Computed values

PBE+D3(BJ) run on trigonal Zn3MgO4 [P3m1, No. 156], neutral oxygen monovacancy (site 2 of 4), supercell size: 32 atoms, reference: pure elements (remark: doubtful: it includes the strain energy of another functional's geometry) finished: formation energy E_f = 4.3 eV